InGa$_2$AlO$_6$ (R3, rhombohedral), $\mathrm{Zn_{In}}$, 1 in 4 | RPBE | total spin moment m$_s$ of the cell: 0.988 μB | maximum atom-resolved spin moment: 0.090 μB
SiGe (P3m1), neutral Si vacancy, 36-atom cell | PBE (remark: doubtful) | total spin moment m$_s$ of the cell: 0.250 μB | maximum atom-resolved spin moment: 0.028 μB